Task: estimate the r²SCAN with spin–orbit coupling result for KAlSb4 in Pnma.
Answer: magnitude of the valence-band spin splitting 0.00 meV, coefficient α of the SOC-induced valence-band spin splitting 0.00 eV Å, spin splitting ΔCB 0.00 meV and spin-splitting strength α in the conduction band 0.00 eV Å

Q: What does r²SCAN with spin–orbit coupling give for GaNb₃P₆O₂₄ in R3?
A: The magnitude of the valence-band spin splitting is 8 meV, the coefficient α of the SOC-induced valence-band spin splitting is 0.12 eV Å, the spin splitting ΔCB is 0.00 meV and the spin-splitting strength α in the conduction band is 0.05 eV Å.